transition-state theory on optB88-vdW//r²SCAN+rVV10 predicts that the reaction [C4H9S]* + Mo(MeCp)(CO)2(NO) → [C4H9S]Mo(MeCp)(CO)(NO)* + CO (Mo(MeCp)(CO)2(NO) = dicarbonyl(methylcyclopentadienyl)(nitrosyl)molybdenum) at a full inhibitor layer of butanethiol (bound by BuSH → C4H9S* + ½ H2; 5.9 per nm²), less one molecule per cell, on bare Mo(110) (1.54 nm² cell, gas at 10 Pa) (remark: not checked against measurements; from a constrained structure, not a true saddle; the top may be a constrained point on the way into the layer; with estimated vibrations) has a common logarithm of the forward reaction rate coefficient (per second, from the adsorbed state) at 250 °C of -9.8.
transition-state theory on HSE06-D3(BJ)//r²SCAN+rVV10 gives the reaction [C2H5O]* + Hf(MeCp)2Me(OMe) → Me* + [C2H5O]Hf(MeCp)2(OMe) (Hf(MeCp)2Me(OMe) = methoxo(methyl)bis(methylcyclopentadienyl)hafnium) at a full inhibitor layer of ethanol (bound by EtOH + OH* → C2H5O* + H2O; 5.9 per nm²) on non-crystalline HfO2 with 6.7 surface OH groups per square nanometer (1.19 nm² cell, gas at 10 Pa) (remark: not checked against measurements; a higher saddle may lie on the way; one patch of a glass that a learned potential made; with estimated vibrations) a common logarithm of the forward reaction rate coefficient (per second, from the adsorbed state) at 250 °C of -24.6.
ωB97M-V//r²SCAN+rVV10 predicts that Ge2H6 adsorbed on (110)-oriented silicon terminated with one hydrogen per topmost surface atom (1.25 nm² cell) (remark: not checked against measurements) has a molecular ΔE_ads (negative for binding) of -0.32 eV.
transition-state theory on optB88-vdW//r²SCAN+rVV10 gives the reaction C8H18O3P* + H2 → OctPO3H2 + H* at a full inhibitor layer of octylphosphonic acid (bound by OctPO3H2 → PC8H18O3* + ½ H2; 5.4 per nm²) on clean (110) facet of W (1.48 nm² cell, gas at 10 Pa) (remark: r2SCAN+rVV10 missed its lab check on layers' densities and losses) an Arrhenius activation energy at 250 °C, relative to the adsorbed state of 0.97 eV, a common logarithm of the forward reaction rate coefficient (per second, from the adsorbed state) at 250 °C of 3.5, a lg(k_rev/s⁻¹), T = 250 °C of 12.9, an E_a for desorption of the gaseous product (Arrhenius, 250 °C) of 2.18 eV, a log10 of the rate coefficient for desorption of the gaseous product in s⁻¹ at 250 °C of 3.0 and a base-10 logarithm of the reactive sticking coefficient, 250 °C of -22.7.